Computed values

Crystal & Symmetry & System & Theory & Calculated lowest direct band-gap energy E_dir [eV] \\
\hline
ordered Cu2ZnSnSe3.5S0.5 & P1 & at 1.5 GPa & HSEsol & 0.717 \\
Se5S3 & P1 & at 4 GPa & HSE06+D3 & 2.145 \\
Na3In2GaO6 & P-31m & -2% uniaxial strain along [0001] & HSE & 4.003 \\
rock-salt calcium telluride & - & +4.5% biaxial strain in the (110) plane, other dimensions held & OFR2 & 2.682 \\